Computed values

## PdCu$_{2}$Ag [P4/mmm]
hybrid DFT (HSE06) results
volume: 14.1 Å³/atom

## HfZrO$_{2}$Se$_{2}$ [Pmm2], at 10 GPa
DFT-PBEsol results
longest distance from Se to its first shell of neighbours: 2.695 Å
change in volume: -8.167 %

## PdTl$_{2}$F$_{6}$ [P$\bar{3}$m1]
DFT (r2SCAN) results
bulk modulus: 35 GPa

## Ti2TeSe [P-6m2]
SevenNet-l3i5 (machine-learned potential) results
lowest optical phonon at the zone centre (negative if imaginary): 122.7 cm⁻¹